DFT results

1. Y3Ga2Ge2 (Immm): r2SCAN meta-GGA mass density 5.93 g/cm^3, decomposition energy (negative if stable) 14 meV per atom, crystal binding energy relative to isolated atoms 4.56 eV atom⁻¹, electronic DOS g(EF) 0.55 per eV per atom
2. Na4In3AlTe8 (P-4): r2SCAN+rVV10 mass density 4.27 g/cm^3, decomposition energy (negative if stable) 19 meV per atom, crystal binding energy relative to isolated atoms 3.00 eV atom⁻¹
3. Tl2PbS2 (R-3m): r2SCAN+rVV10 mass density 7.96 g/cm^3, decomposition energy (negative if stable) 3 meV per atom, crystal binding energy relative to isolated atoms 3.31 eV atom⁻¹
4. PuWO6 (R-3): r2SCAN+U mass density 7.53 g/cm^3, decomposition energy (negative if stable) 145 meV per atom
5. MoO2F2 (Cmcm): r2SCAN meta-GGA mass density 4.14 g/cm^3, decomposition energy (negative if stable) -24 meV per atom, crystal binding energy relative to isolated atoms 5.04 eV atom⁻¹ [expt.: MoO2F2 (phase not stated): density 3.5 g/cm³]
6. Pd5Au2O8 (P41212): DFT (PBEsol) mass density 8.98 g/cm^3, decomposition energy (negative if stable) 60 meV per atom, electronic DOS g(EF) 0.20 per eV per atom
7. AgFeS2 (silver iron disulfide) (I-42d): r2SCAN meta-GGA mass density 4.55 g/cm^3, decomposition energy (negative if stable) -30 meV per atom, crystal binding energy relative to isolated atoms 3.80 eV atom⁻¹ [expt.: density 4.63 g/cm³ (lenaite, tetragonal, from X-ray cell)]
8. RbAuAl2Te4 (C2/c): r2SCAN meta-GGA mass density 4.80 g/cm^3, crystal binding energy relative to isolated atoms 3.17 eV atom⁻¹
9. AcScO3 (R-3c): r2SCAN+rVV10 mass density 7.74 g/cm^3, decomposition energy (negative if stable) 7 meV per atom, crystal binding energy relative to isolated atoms 7.21 eV atom⁻¹
10. CaAg5Cd (I-4m2): DFT (PBEsol) mass density 8.47 g/cm^3, decomposition energy (negative if stable) 6 meV per atom, electronic DOS g(EF) 0.30 per eV per atom
11. AgGaAl2 (R-3m): r2SCAN+rVV10 mass density 5.87 g/cm^3, decomposition energy (negative if stable) 42 meV per atom, crystal binding energy relative to isolated atoms 3.40 eV atom⁻¹, electronic DOS g(EF) 0.30 per eV per atom
12. K4In3GaP4 (Pm): r2SCAN meta-GGA mass density 3.41 g/cm^3, decomposition energy (negative if stable) 13 meV per atom, crystal binding energy relative to isolated atoms 2.77 eV atom⁻¹